Relaxed structures from a DFT study of (CH3)2NNH2 adsorbed on Rh(111) precovered with 1.9 acac per nm²

They can include metastable forms and reference structures, such as a clean host or a free molecule. Learned potentials proposed many of the starting structures, and made any amorphous part.

A slab (C17H29N2O6Rh100), relaxed in rev-vdW-DF2 with the first 50 atoms held:
154
Lattice="13.4753 0 0 -6.7377 11.67 0 0 0 25" pbc="T T F"
Rh 0 1.556 6
Rh 2.695 1.556 6
Rh 5.39 1.556 6
Rh 8.085 1.556 6
Rh 10.78 1.556 6
Rh -1.347 3.89 6
Rh 1.348 3.89 6
Rh 4.043 3.89 6
Rh 6.738 3.89 6
Rh 9.433 3.89 6
Rh -2.695 6.224 6
Rh 0 6.224 6
Rh 2.695 6.224 6
Rh 5.39 6.224 6
Rh 8.085 6.224 6
Rh -4.043 8.558 6
Rh -1.347 8.558 6
Rh 1.348 8.558 6
Rh 4.043 8.558 6
Rh 6.738 8.558 6
Rh -5.39 10.892 6
Rh -2.695 10.892 6
Rh 0 10.892 6
Rh 2.695 10.892 6
Rh 5.39 10.892 6
Rh 1.348 0.778 8.2
Rh 4.043 0.778 8.2
Rh 6.738 0.778 8.2
Rh 9.433 0.778 8.2
Rh 12.128 0.778 8.2
Rh 0 3.112 8.2
Rh 2.695 3.112 8.2
Rh 5.39 3.112 8.2
Rh 8.085 3.112 8.2
Rh 10.78 3.112 8.2
Rh -1.347 5.446 8.2
Rh 1.348 5.446 8.2
Rh 4.043 5.446 8.2
Rh 6.738 5.446 8.2
Rh 9.433 5.446 8.2
Rh -2.695 7.78 8.2
Rh 0 7.78 8.2
Rh 2.695 7.78 8.2
Rh 5.39 7.78 8.2
Rh 8.085 7.78 8.2
Rh -4.043 10.114 8.2
Rh -1.347 10.114 8.2
Rh 1.348 10.114 8.2
Rh 4.043 10.114 8.2
Rh 6.738 10.114 8.2
Rh 1.355 2.335 10.347
Rh 10.772 4.661 10.345
Rh 9.433 6.998 10.333
Rh -4.042 11.668 10.349
Rh 0.001 0.001 10.351
Rh 5.392 0 10.35
Rh -1.334 2.323 10.367
Rh 4.052 2.323 10.38
Rh 6.738 2.339 10.354
Rh 9.418 2.324 10.371
Rh 0.016 4.674 10.398
Rh 2.685 4.655 10.377
Rh 5.401 4.683 10.418
Rh 8.059 4.675 10.421
Rh -1.343 7.003 10.365
Rh 1.337 7.003 10.366
Rh 4.04 7.003 10.359
Rh 6.736 6.999 10.381
Rh -2.697 9.324 10.387
Rh -0.016 9.338 10.392
Rh 2.703 9.345 10.417
Rh 5.388 9.35 10.377
Rh -5.386 9.351 10.362
Rh 4.047 11.648 10.41
Rh 1.349 11.659 10.355
Rh 2.741 1.547 12.517
Rh 10.8 1.586 12.504
Rh -1.383 3.902 12.501
Rh 4.028 3.903 12.507
Rh 9.442 3.887 12.511
Rh -2.674 6.197 12.546
Rh 2.677 6.225 12.488
Rh -4.061 8.558 12.533
Rh 1.351 8.569 12.507
Rh 6.745 8.566 12.464
Rh -2.696 10.89 12.511
Rh -0.037 10.864 12.521
Rh -0.012 1.608 12.592
Rh 5.374 1.587 12.604
Rh 8.132 1.553 12.59
Rh 1.342 3.877 12.625
Rh 6.735 3.9 12.636
Rh 0.005 6.237 12.601
Rh 8.139 6.239 12.598
Rh 4.04 8.553 12.606
Rh -5.398 10.871 12.586
Rh 2.687 10.92 12.633
Rh 5.408 10.909 12.612
Rh 5.363 6.248 12.658
Rh -1.351 8.542 12.73
O 9.095 7.364 14.287
C 1.093 0.905 14.369
C 6.979 0.943 14.384
H 2.194 1.056 14.515
C -3.098 6.846 14.49
H -0.175 11.585 14.533
C 5.993 2.025 14.635
O 1.082 3.3 14.592
O 6.39 3.308 14.603
O -0.102 6.593 14.634
N 4.483 8.207 14.649
O 6.104 10.839 14.597
C -6.067 11.175 14.63
O 2.351 11.47 14.605
C 8.429 0.962 14.659
C 0.379 2.168 14.654
C -2.107 7.954 14.668
N 4.979 6.816 14.786
H 2.973 6.095 14.854
C -0.698 7.749 14.857
H 5.233 8.884 14.894
H -2.525 8.857 15.133
H 9.686 4.936 15.231
H 6.98 7.397 15.161
H 1.072 8.947 15.214
H 10.031 2.241 15.3
H 3.685 8.355 15.285
H -1.423 3.052 15.398
H 4.242 4.959 15.415
C 3.917 6.007 15.425
H 4.037 2.412 15.475
C -3.075 5.726 15.509
H -5.321 9.317 15.466
H 4.547 0.699 15.569
H 12.113 1.257 15.56
C 4.893 1.741 15.638
C 9.006 1.987 15.601
C -0.781 2.185 15.613
H 8.394 2.896 15.626
H -2.065 5.3 15.584
H 6.547 5.741 15.649
C 6.198 6.782 15.623
C -5.245 10.399 15.637
H -4.182 10.681 15.583
C 0.099 8.729 15.686
H -0.434 9.677 15.837
H -3.366 6.13 16.499
H 3.756 6.349 16.465
H 9.051 1.54 16.612
H -0.384 2.308 16.638
H 5.969 7.137 16.645
H 5.285 1.914 16.658
H 0.29 8.266 16.672
H -5.618 10.629 16.653

A slab (C17H29N2O6Rh100), relaxed in rev-vdW-DF2 with the first 50 atoms held:
154
Lattice="13.4753 0 0 -6.7377 11.67 0 0 0 25" pbc="T T F"
Rh 0 1.556 6
Rh 2.695 1.556 6
Rh 5.39 1.556 6
Rh 8.085 1.556 6
Rh 10.78 1.556 6
Rh -1.347 3.89 6
Rh 1.348 3.89 6
Rh 4.043 3.89 6
Rh 6.738 3.89 6
Rh 9.433 3.89 6
Rh -2.695 6.224 6
Rh 0 6.224 6
Rh 2.695 6.224 6
Rh 5.39 6.224 6
Rh 8.085 6.224 6
Rh -4.043 8.558 6
Rh -1.347 8.558 6
Rh 1.348 8.558 6
Rh 4.043 8.558 6
Rh 6.738 8.558 6
Rh -5.39 10.892 6
Rh -2.695 10.892 6
Rh 0 10.892 6
Rh 2.695 10.892 6
Rh 5.39 10.892 6
Rh 1.348 0.778 8.2
Rh 4.043 0.778 8.2
Rh 6.738 0.778 8.2
Rh 9.433 0.778 8.2
Rh 12.128 0.778 8.2
Rh 0 3.112 8.2
Rh 2.695 3.112 8.2
Rh 5.39 3.112 8.2
Rh 8.085 3.112 8.2
Rh 10.78 3.112 8.2
Rh -1.347 5.446 8.2
Rh 1.348 5.446 8.2
Rh 4.043 5.446 8.2
Rh 6.738 5.446 8.2
Rh 9.433 5.446 8.2
Rh -2.695 7.78 8.2
Rh 0 7.78 8.2
Rh 2.695 7.78 8.2
Rh 5.39 7.78 8.2
Rh 8.085 7.78 8.2
Rh -4.043 10.114 8.2
Rh -1.347 10.114 8.2
Rh 1.348 10.114 8.2
Rh 4.043 10.114 8.2
Rh 6.738 10.114 8.2
Rh -1.349 2.335 10.342
Rh 1.349 2.333 10.329
Rh 10.771 4.664 10.346
Rh -4.042 7.003 10.333
Rh 2.693 0.014 10.393
Rh 5.389 0 10.354
Rh 4.061 2.326 10.367
Rh 6.743 2.337 10.354
Rh 9.419 2.325 10.37
Rh 0.012 4.675 10.402
Rh 2.693 4.659 10.352
Rh 5.408 4.679 10.406
Rh 8.064 4.675 10.419
Rh -1.343 7.006 10.363
Rh 1.337 7.004 10.364
Rh 4.045 7.005 10.353
Rh 6.739 7 10.388
Rh -2.701 9.332 10.394
Rh -0.018 9.339 10.393
Rh 2.704 9.343 10.415
Rh 5.392 9.346 10.377
Rh -5.385 9.36 10.378
Rh 4.046 11.648 10.409
Rh -6.735 11.664 10.369
Rh 1.349 11.658 10.354
Rh -0.038 1.561 12.54
Rh 2.716 1.585 12.535
Rh 10.81 1.585 12.5
Rh -1.368 3.89 12.504
Rh 4.049 3.91 12.483
Rh 9.448 3.881 12.511
Rh -2.671 6.192 12.541
Rh 2.672 6.215 12.475
Rh -4.057 8.558 12.536
Rh 1.348 8.563 12.504
Rh 6.751 8.571 12.468
Rh -2.697 10.898 12.522
Rh -0.038 10.863 12.525
Rh 8.139 1.544 12.59
Rh 5.383 1.587 12.598
Rh 1.334 3.852 12.591
Rh 6.745 3.898 12.634
Rh 0.009 6.218 12.602
Rh 5.354 6.238 12.649
Rh 8.14 6.238 12.602
Rh 4.038 8.538 12.603
Rh 2.69 10.91 12.627
Rh 5.409 10.888 12.625
Rh -1.35 8.537 12.736
Rh -5.384 10.927 12.743
O 1.798 2.584 14.268
O 9.084 7.322 14.282
C 7.018 0.939 14.392
C 0.723 1.706 14.47
C -3.104 6.814 14.487
H -0.139 11.581 14.535
C 1.244 0.319 14.637
C 6.025 2.016 14.635
O 6.418 3.3 14.603
O -0.102 6.59 14.637
O 2.374 11.447 14.598
C 8.469 0.948 14.656
C -2.124 7.931 14.665
N 4.461 8.143 14.651
O 5.911 10.678 14.669
H 2.816 6.164 14.768
N 4.877 6.727 14.77
C -0.711 7.744 14.848
H 5.233 8.8 14.892
C 7.219 10.797 14.876
H 2.252 0.297 15.07
H -2.551 8.832 15.126
H -0.644 3.205 15.218
H 9.682 4.905 15.225
H 6.925 7.048 15.191
H 1.047 8.957 15.219
H 10.119 2.181 15.275
H 3.977 4.907 15.313
H 3.672 8.328 15.288
H 4.045 2.364 15.447
C 3.74 5.978 15.35
H 7.713 8.759 15.432
C -0.273 2.205 15.493
C -3.076 5.692 15.504
H 4.602 0.672 15.572
H 12.357 1.507 15.571
C 4.92 1.724 15.629
C 9.082 1.969 15.58
H 8.502 2.899 15.588
H -2.069 5.26 15.57
C 6.058 6.559 15.645
H 6.262 5.48 15.697
C 0.072 8.732 15.682
H -0.47 9.677 15.823
C 7.816 9.779 15.815
H -4.589 9.96 15.982
H 3.579 6.296 16.399
H 0.225 2.277 16.48
H -3.36 6.093 16.497
H 9.109 1.542 16.599
H 5.299 1.921 16.65
H 5.853 6.964 16.653
H 0.255 8.276 16.671
H 7.289 9.854 16.783

A slab (C17H29N2O6Rh100), relaxed in rev-vdW-DF2 with the first 50 atoms held:
154
Lattice="13.4753 0 0 -6.7377 11.67 0 0 0 25" pbc="T T F"
Rh 0 1.556 6
Rh 2.695 1.556 6
Rh 5.39 1.556 6
Rh 8.085 1.556 6
Rh 10.78 1.556 6
Rh -1.347 3.89 6
Rh 1.348 3.89 6
Rh 4.043 3.89 6
Rh 6.738 3.89 6
Rh 9.433 3.89 6
Rh -2.695 6.224 6
Rh 0 6.224 6
Rh 2.695 6.224 6
Rh 5.39 6.224 6
Rh 8.085 6.224 6
Rh -4.043 8.558 6
Rh -1.347 8.558 6
Rh 1.348 8.558 6
Rh 4.043 8.558 6
Rh 6.738 8.558 6
Rh -5.39 10.892 6
Rh -2.695 10.892 6
Rh 0 10.892 6
Rh 2.695 10.892 6
Rh 5.39 10.892 6
Rh 1.348 0.778 8.2
Rh 4.043 0.778 8.2
Rh 6.738 0.778 8.2
Rh 9.433 0.778 8.2
Rh 12.128 0.778 8.2
Rh 0 3.112 8.2
Rh 2.695 3.112 8.2
Rh 5.39 3.112 8.2
Rh 8.085 3.112 8.2
Rh 10.78 3.112 8.2
Rh -1.347 5.446 8.2
Rh 1.348 5.446 8.2
Rh 4.043 5.446 8.2
Rh 6.738 5.446 8.2
Rh 9.433 5.446 8.2
Rh -2.695 7.78 8.2
Rh 0 7.78 8.2
Rh 2.695 7.78 8.2
Rh 5.39 7.78 8.2
Rh 8.085 7.78 8.2
Rh -4.043 10.114 8.2
Rh -1.347 10.114 8.2
Rh 1.348 10.114 8.2
Rh 4.043 10.114 8.2
Rh 6.738 10.114 8.2
Rh -1.351 6.998 10.348
Rh 9.429 7.001 10.348
Rh -2.693 9.336 10.346
Rh 1.352 11.66 10.344
Rh -1.331 2.324 10.372
Rh 1.36 2.329 10.352
Rh 4.055 2.319 10.384
Rh 6.735 2.33 10.352
Rh 9.425 2.32 10.373
Rh -2.696 4.674 10.355
Rh 0.02 4.676 10.402
Rh 2.684 4.654 10.379
Rh 5.398 4.679 10.411
Rh 8.062 4.653 10.378
Rh 1.326 6.997 10.382
Rh 4.032 7 10.362
Rh 6.725 7.003 10.363
Rh -5.375 9.345 10.379
Rh -0.008 9.333 10.373
Rh 2.706 9.341 10.419
Rh 5.387 9.35 10.382
Rh 4.052 11.647 10.411
Rh -6.726 11.667 10.355
Rh -4.02 11.66 10.388
Rh -1.353 11.668 10.368
Rh 2.744 1.555 12.515
Rh 10.798 1.582 12.506
Rh -1.382 3.892 12.504
Rh 4.025 3.909 12.506
Rh 9.437 3.911 12.511
Rh 2.663 6.224 12.498
Rh 8.085 6.216 12.509
Rh -4.075 8.545 12.526
Rh 6.766 8.543 12.482
Rh 1.355 8.556 12.521
Rh 0.012 10.877 12.474
Rh -0.01 1.603 12.595
Rh 5.388 1.609 12.619
Rh 8.134 1.569 12.585
Rh 1.342 3.876 12.637
Rh 6.734 3.91 12.618
Rh -2.707 6.197 12.584
Rh -0.023 6.229 12.63
Rh 5.361 6.249 12.649
Rh -1.323 8.597 12.58
Rh 4.043 8.551 12.609
Rh -5.405 10.857 12.603
Rh -2.671 10.878 12.615
Rh 2.687 10.927 12.646
Rh 5.409 10.9 12.609
C 1.095 0.871 14.37
C 6.944 1.022 14.413
C -2.42 7.975 14.384
H 2.197 0.996 14.522
H -3.508 8.184 14.546
H 6.488 0.027 14.583
C 8.404 1.006 14.646
O 1.133 3.266 14.595
O 6.417 3.402 14.6
O -0.751 6.205 14.576
C -2.042 6.558 14.618
O -2.205 10.36 14.599
O 6.06 10.854 14.599
C -6.104 11.157 14.648
O 2.286 11.489 14.608
C 0.407 2.15 14.659
C 5.998 2.131 14.664
N 4.501 8.204 14.651
C -1.599 9.167 14.655
N 5.021 6.821 14.783
H 3.042 6.054 14.894
H 5.234 8.898 14.898
H 7.021 7.415 15.065
H 10.08 2.191 15.266
H 3.697 8.334 15.283
H 0.386 9.78 15.29
H 4.024 2.551 15.443
H 10.687 4.702 15.438
H 8.49 2.979 15.533
H -1.343 3.083 15.457
H 4.344 4.957 15.45
C 3.993 5.996 15.454
H 9.531 6.057 15.539
H 4.544 0.839 15.623
H 12.124 1.28 15.573
C 9.034 2.027 15.558
C -0.736 2.185 15.637
C -2.881 5.782 15.613
H 6.614 5.764 15.619
C 6.265 6.805 15.581
H -0.007 8.064 15.618
C -0.413 9.083 15.588
H 7.971 9.303 15.571
H -4.243 10.564 15.607
C 4.877 1.885 15.65
C -5.323 10.381 15.685
H 3.844 6.347 16.494
H 9.03 1.625 16.588
H -2.523 6.004 16.635
H 6.077 7.188 16.602
H -0.755 9.371 16.599
H 5.251 2.108 16.668
H -0.316 2.266 16.657
H -5.672 10.686 16.689

A slab (C17H29N2O6Rh100), relaxed in rev-vdW-DF2 with the first 50 atoms held:
154
Lattice="13.4753 0 0 -6.7377 11.67 0 0 0 25" pbc="T T F"
Rh 0 1.556 6
Rh 2.695 1.556 6
Rh 5.39 1.556 6
Rh 8.085 1.556 6
Rh 10.78 1.556 6
Rh -1.347 3.89 6
Rh 1.348 3.89 6
Rh 4.043 3.89 6
Rh 6.738 3.89 6
Rh 9.433 3.89 6
Rh -2.695 6.224 6
Rh 0 6.224 6
Rh 2.695 6.224 6
Rh 5.39 6.224 6
Rh 8.085 6.224 6
Rh -4.043 8.558 6
Rh -1.347 8.558 6
Rh 1.348 8.558 6
Rh 4.043 8.558 6
Rh 6.738 8.558 6
Rh -5.39 10.892 6
Rh -2.695 10.892 6
Rh 0 10.892 6
Rh 2.695 10.892 6
Rh 5.39 10.892 6
Rh 1.348 0.778 8.2
Rh 4.043 0.778 8.2
Rh 6.738 0.778 8.2
Rh 9.433 0.778 8.2
Rh 12.128 0.778 8.2
Rh 0 3.112 8.2
Rh 2.695 3.112 8.2
Rh 5.39 3.112 8.2
Rh 8.085 3.112 8.2
Rh 10.78 3.112 8.2
Rh -1.347 5.446 8.2
Rh 1.348 5.446 8.2
Rh 4.043 5.446 8.2
Rh 6.738 5.446 8.2
Rh 9.433 5.446 8.2
Rh -2.695 7.78 8.2
Rh 0 7.78 8.2
Rh 2.695 7.78 8.2
Rh 5.39 7.78 8.2
Rh 8.085 7.78 8.2
Rh -4.043 10.114 8.2
Rh -1.347 10.114 8.2
Rh 1.348 10.114 8.2
Rh 4.043 10.114 8.2
Rh 6.738 10.114 8.2
Rh 10.777 0.001 10.348
Rh -0.006 4.66 10.347
Rh 2.697 4.663 10.333
Rh 1.345 7.016 10.347
Rh 4.045 7.007 10.347
Rh 8.084 -0.001 10.351
Rh 13.463 0 10.372
Rh 1.354 2.319 10.361
Rh 4.032 2.324 10.375
Rh 6.723 2.312 10.419
Rh 9.424 2.324 10.352
Rh 12.111 2.352 10.423
Rh 5.394 4.685 10.394
Rh 8.096 4.655 10.384
Rh 10.763 4.659 10.374
Rh -4.023 7.021 10.432
Rh -1.342 6.993 10.359
Rh 6.734 6.999 10.373
Rh -5.382 9.341 10.366
Rh -2.669 9.326 10.382
Rh 0.004 9.327 10.37
Rh 2.692 9.337 10.394
Rh 5.389 9.357 10.385
Rh -4.047 11.663 10.36
Rh -1.372 11.663 10.384
Rh 0.021 1.587 12.499
Rh 1.368 3.874 12.506
Rh 4.037 3.91 12.512
Rh 6.701 3.912 12.531
Rh 0.043 6.184 12.545
Rh 2.678 6.177 12.474
Rh 8.057 6.228 12.53
Rh 4.06 8.555 12.549
Rh 6.759 8.558 12.491
Rh -2.631 10.829 12.524
Rh 0.017 10.894 12.495
Rh 2.66 10.86 12.511
Rh 5.382 1.518 12.597
Rh 10.824 1.523 12.599
Rh 8.067 1.58 12.626
Rh -1.352 3.913 12.589
Rh 9.394 3.862 12.588
Rh -2.75 6.18 12.558
Rh 1.367 8.527 12.564
Rh -4.015 8.558 12.594
Rh -5.408 10.882 12.606
Rh 5.399 10.906 12.608
Rh 2.681 1.563 12.68
Rh 5.35 6.248 12.681
Rh -1.288 8.497 12.699
O -1.828 5.329 14.26
O -3.494 10.058 14.303
C 9.656 0.946 14.431
O 4.76 0.933 14.51
C -0.726 6.142 14.496
C 2.326 0.642 14.641
C 11.117 0.898 14.646
O 9.239 3.337 14.561
N 4.191 8.247 14.606
O 1.139 8.442 14.642
C -4.583 10.847 14.568
O 4.958 11.352 14.609
H 2.452 11.62 14.612
C 3.538 1.428 14.707
C 8.752 2.097 14.662
C -1.115 7.576 14.666
N 4.891 6.964 14.847
C -0.153 8.618 14.865
H 3.115 5.848 15.043
H 6.772 7.873 14.954
H 3.226 8.205 14.981
H 4.693 9.035 15.046
H 1.465 1.122 15.118
H 4.23 3.407 15.056
H -2.106 7.743 15.112
H -0.057 10.74 15.148
H 0.537 4.546 15.225
H -0.621 2.006 15.26
C 11.796 1.9 15.549
C 3.514 2.704 15.511
H 6.872 2.72 15.495
H 11.314 2.884 15.507
H 2.518 3.169 15.544
C 0.196 5.545 15.539
C 4.005 6.099 15.642
C 6.144 7.216 15.573
H 8.007 9.179 15.558
C -0.518 9.861 15.626
C -5.471 10.27 15.649
H 6.977 10.658 15.586
H 7.168 0.975 15.665
C 7.645 1.961 15.682
H 1.062 6.198 15.7
H 6.669 6.26 15.692
H -1.602 10.021 15.675
H 4.551 5.18 15.871
H 3.853 2.484 16.541
H -0.359 5.442 16.491
H 11.762 1.513 16.585
H 3.715 6.604 16.583
H 5.946 7.676 16.561
H -0.1 9.778 16.646
H -5.05 10.528 16.639
H 8.075 2.136 16.686

A slab (C17H29N2O6Rh100), relaxed in rev-vdW-DF2 with the first 50 atoms held:
154
Lattice="13.4753 0 0 -6.7377 11.67 0 0 0 25" pbc="T T F"
Rh 0 1.556 6
Rh 2.695 1.556 6
Rh 5.39 1.556 6
Rh 8.085 1.556 6
Rh 10.78 1.556 6
Rh -1.347 3.89 6
Rh 1.348 3.89 6
Rh 4.043 3.89 6
Rh 6.738 3.89 6
Rh 9.433 3.89 6
Rh -2.695 6.224 6
Rh 0 6.224 6
Rh 2.695 6.224 6
Rh 5.39 6.224 6
Rh 8.085 6.224 6
Rh -4.043 8.558 6
Rh -1.347 8.558 6
Rh 1.348 8.558 6
Rh 4.043 8.558 6
Rh 6.738 8.558 6
Rh -5.39 10.892 6
Rh -2.695 10.892 6
Rh 0 10.892 6
Rh 2.695 10.892 6
Rh 5.39 10.892 6
Rh 1.348 0.778 8.2
Rh 4.043 0.778 8.2
Rh 6.738 0.778 8.2
Rh 9.433 0.778 8.2
Rh 12.128 0.778 8.2
Rh 0 3.112 8.2
Rh 2.695 3.112 8.2
Rh 5.39 3.112 8.2
Rh 8.085 3.112 8.2
Rh 10.78 3.112 8.2
Rh -1.347 5.446 8.2
Rh 1.348 5.446 8.2
Rh 4.043 5.446 8.2
Rh 6.738 5.446 8.2
Rh 9.433 5.446 8.2
Rh -2.695 7.78 8.2
Rh 0 7.78 8.2
Rh 2.695 7.78 8.2
Rh 5.39 7.78 8.2
Rh 8.085 7.78 8.2
Rh -4.043 10.114 8.2
Rh -1.347 10.114 8.2
Rh 1.348 10.114 8.2
Rh 4.043 10.114 8.2
Rh 6.738 10.114 8.2
Rh 1.342 7.004 10.326
Rh -1.345 11.669 10.343
Rh -0.001 0.008 10.368
Rh 8.086 -0.001 10.356
Rh 10.768 0.007 10.375
Rh -1.332 2.324 10.394
Rh 1.349 2.329 10.353
Rh 4.044 2.338 10.352
Rh 6.749 2.344 10.392
Rh 9.439 2.35 10.355
Rh -2.692 4.673 10.398
Rh 0.015 4.654 10.385
Rh 2.703 4.68 10.372
Rh 8.084 4.663 10.363
Rh -4.028 6.989 10.368
Rh -1.346 6.997 10.365
Rh 4.037 6.995 10.371
Rh 6.731 6.986 10.361
Rh -5.384 9.35 10.366
Rh -2.674 9.325 10.364
Rh 0.013 9.323 10.383
Rh 5.38 9.338 10.354
Rh 2.704 9.353 10.418
Rh -4.057 11.659 10.362
Rh 5.385 4.661 10.482
Rh 2.714 1.529 12.544
Rh 5.377 1.538 12.511
Rh 10.813 1.58 12.529
Rh -1.348 3.893 12.517
Rh 1.346 3.932 12.54
Rh 8.083 6.238 12.499
Rh 2.629 6.251 12.531
Rh -4.053 8.569 12.489
Rh 1.358 8.571 12.526
Rh 6.765 8.576 12.476
Rh -2.685 10.901 12.505
Rh -0.043 10.88 12.501
Rh 5.384 10.893 12.501
Rh 8.07 1.516 12.603
Rh 4.006 3.885 12.592
Rh 6.733 3.871 12.638
Rh 9.411 3.904 12.624
Rh -2.715 6.241 12.616
Rh -0.041 6.22 12.567
Rh 4.1 8.567 12.591
Rh -5.382 10.889 12.594
Rh 2.694 10.911 12.612
Rh 0.011 1.558 12.722
Rh 5.398 6.252 12.652
Rh -1.356 8.56 12.71
O 2.551 3.547 14.279
O 1.67 7.397 14.312
C 9.09 2.086 14.424
C 2.348 2.184 14.493
C 0.375 6.906 14.515
H 10.191 1.931 14.552
O 7.371 3.807 14.621
O -2.599 6.704 14.624
N 4.276 8.042 14.643
O -5.668 11.144 14.63
O 2.302 11.366 14.598
C 8.358 0.839 14.679
C 0.892 1.887 14.665
C 8.67 3.486 14.679
C -0.587 8.043 14.656
C 0.363 0.567 14.849
N 5.166 6.865 14.77
C -2.005 7.875 14.805
H 3.306 7.772 14.915
H 6.865 8.138 14.854
H 0.317 2.7 15.129
H 3.57 5.519 15.146
H -0.149 8.95 15.097
H 6.445 0.025 15.237
H 4.342 1.855 15.246
H -3.817 9.007 15.169
H 5.161 11.324 15.166
H 4.617 8.797 15.254
H 1.053 5.035 15.366
H 7.121 6.446 15.397
C 6.424 7.294 15.416
C 3.305 1.603 15.513
H 3.195 0.511 15.565
C 7.144 0.809 15.571
H 6.632 1.779 15.578
H 10.538 4.019 15.649
H 5.199 4.951 15.607
H 9.34 5.327 15.608
H -0.694 5.383 15.603
C 0.313 5.821 15.57
C 4.523 5.817 15.598
C -2.806 8.886 15.593
H -2.316 9.869 15.619
C 12.581 0.366 15.662
C 9.464 4.243 15.719
H 12.04 1.307 15.828
H 3.083 2.034 16.509
H 6.224 7.601 16.461
H 7.472 0.56 16.597
H 4.367 6.193 16.627
H 0.534 6.269 16.56
H -2.915 8.512 16.628
H 6.131 11.612 16.641
H 9.104 3.937 16.72
